Q: What does PBEsol give for neutral As$_{Nb}$ (site 2 of 2) in trigonal NbMoAs$_{2}$ (space group #164) (32-atom supercell)?
A: The density of states within about 0.4 eV of the Fermi level is 0.487 states/eV per atom.

Task: estimate the PBE result for Pd$_{Co}$ (12-fold site) in cubic Mn$_{2}$Co$_{21}$B$_{6}$ (space group #225) (1 out of 21).
Answer: density of states within about 0.4 eV of the Fermi level 1.099 states/eV per atom, spin polarisation near the Fermi level -18.83 %, net spin moment of the cell 24.05 μB and largest spin moment on one atom 2.488 μB

Q: What does PBE give for Te$_{Sb}$ (site 3 of 4) in rhombohedral In$_{5}$AsSb$_{4}$ (space group #160) (x_Te = 8.33%)?
A: The density of states within about 0.4 eV of the Fermi level is 0.118 states/eV per atom.

Task: estimate the r2SCAN+rVV10 result for monoclinic Mo$_{4}$Se$_{3}$Te$_{5}$ (space group #6).
Answer: density of states within about 0.4 eV of the Fermi level 0.297 states/eV per atom

Q: What does PBE give for Cd substituting for Li (next to 6 Ag, 2 Li and 4 Sn) in Li3Ag3Sn2 (space group Pmmm) (1 in 12)?
A: The density of states within about 0.4 eV of the Fermi level is 0.298 states/eV per atom.

Task: estimate the LDA result for Bi$_{S}$ (next to 3 Ti) in hexagonal TiMoS$_{4}$ (space group #187) (1 out of 16).
Answer: density of states within about 0.4 eV of the Fermi level 0.299 states/eV per atom

Q: What does optB88-vdW give for neutral V$_{Mo}$ in trigonal TaMoS$_{3}$Se (space group #156) (24-atom supercell) (remark: doubtful)?
A: The density of states within about 0.4 eV of the Fermi level is 0.690 states/eV per atom.

Q: What does PBE give for Nb$_{Ta}$ in orthorhombic TiTaAl$_{2}$ (space group #47) (1 out of 8)?
A: The density of states within about 0.4 eV of the Fermi level is 0.635 states/eV per atom.

Q: What does PBEsol give for Ga substituting for Au in Mg3Au (space group P63/mmc) (1 in 8)?
A: The density of states within about 0.4 eV of the Fermi level is 0.273 states/eV per atom.

Task: estimate the PW91 result for tetragonal TiVO$_{4}$ (space group #119).
Answer: density of states within about 0.4 eV of the Fermi level 0.456 states/eV per atom, spin polarisation near the Fermi level 82.16 % and largest spin moment on one atom 0.880 μB

Task: estimate the r2SCAN result for I$_{Se}$ (next to 2 Sn and 1 Ti) in a sheet of ZrTiSnSe$_{6}$ (x_I = 8.33%).
Answer: density of states within about 0.4 eV of the Fermi level 0.199 states/eV per atom

Task: estimate the PBE result for In$_{Si}$ (next to 1 Co and 3 Ni) in trigonal Co$_{2}$NiSi$_{6}$ (space group #164) (x_In = 16.7%).
Answer: density of states within about 0.4 eV of the Fermi level 0.347 states/eV per atom